DFT results

Ga6AlPSb6 (#44) by mTASK => theoretical smallest direct gap 1.087 eV
ordered Ba0.5Sr0.5AgP (#164) by DFT-HSE06 => theoretical smallest direct gap 1.030 eV
Bi2SbS2 (#12), +4.5% biaxial strain in the (001) plane by MVS => theoretical smallest direct gap 0.922 eV
normal spinel Mg2SnO4 by PBE0 => theoretical smallest direct gap 4.433 eV
MgSnF6 (#225), on the lattice of MgTiF6 by DFT-HSE06 => theoretical smallest direct gap 8.008 eV
ordered Mg0.75Zn0.25Se0.75Te0.25 (#6) by GW (G₀W₀@PBEsol) => theoretical smallest direct gap 3.059 eV
W4Se5S3 (Cm), +1.5% uniaxial strain along [010], other dimensions held by rev-vdW-DF2 => theoretical smallest direct gap 1.348 eV
ordered Zn0.375Hg0.625S (#6) by revPBE0 => theoretical smallest direct gap 1.930 eV
HgN4H8Cl2 (#12), on the lattice of ZnN4H8Cl2 by PBEsol+D3 => theoretical smallest direct gap 3.261 eV
Sc2SeTe2 (#160), -1.2% biaxial strain in the (0001) plane by r2SCAN+rVV10 => theoretical smallest direct gap 1.268 eV
C10H10O4Se2 (#2) by r2SCAN+rVV10 => theoretical smallest direct gap 3.207 eV
La3Cu3Sb4 (#220), +1.5% biaxial strain in the (110) plane by DFT-HSE06 => theoretical smallest direct gap 0.504 eV, median energy of the optical transitions 2.581 eV